Computed values

When trigonal YInGa in No. 156 is calculated with HSE06 hybrid DFT (remark: doubtful: it relaxed to a cell whose proportions differ from the given one's by over 8%), the K0 is 55 GPa. We ran PBEsol+SOC on CaCo2Ge2 in I4/mmm (on the lattice of BaCo2Ge2) and found that its electronic DOS in a window of about ±0.2 eV centered on the Fermi energy is 0.418 states/eV per atom. When VSiW in I4mm is calculated with r2SCAN meta-GGA, the formation energy is -0.21 eV per atom. When zinc blende ZnS in No. 216 (-3% (111) biaxial strain) is calculated with r2SCAN meta-GGA, the energy difference ΔE with respect to the unstrained lattice is 19.21 meV per atom and the mean in-plane stress σ∥ (positive = tensile) is -5.306 GPa.